compound  case  method  remark  aluminum-27 nuclear quadrupole coupling eQV_zz/h [MHz]  spin density integrated over the atom's Voronoi cell [electrons]
sapphire (Al₂O₃)  Nᵢ, charge +2, spin 1/2, about C1 symmetry, nucleus: Al with 6 O at 1.84 to 2.03 Å, 2.6 Å from the atom with the most spin  r2SCAN on HSE06 geometries  a lower, rearranged state exists  4.68  0.005